Simulation summary

Q: What does LAK ΔSCF on r2SCAN geometries give for the nearest metal to an H on metal at an O vacancy holding one H (charge -1; with two electrons trapped on metals) in amorphous InGaZnO4 (remark: not checked against measurements; a learned potential made the glass; some sites may ionize in a larger cell; some sites include a lasting rearrangement of the glass; most sites are probably less stable than at charge +1)?
A: The 1σ of the Zn 2p CLS (N = 15 sites with Zn as that atom) is 0.20 eV.

Q: What does PBEsol ΔSCF on r2SCAN+rVV10 geometries give for a C atom (in C3H6O2; bonded to 2 H and 2 C) of reacted EtCOOH (turned into C4H9O2 (with CH3 from the slab, on Si)) on TMS-functionalized α-cristobalite SiO2(101) with 2.4 O-TMS and 2.4 OH per nm² (θ = 0.61 nm⁻²) (remark: not checked against measurements; one of several forms of this termination; other products may be lower)?
A: The core-level C 1s binding-energy shift (relative to C bonded to 2 H and 2 C in gaseous EtCOOH) is -2.02 eV.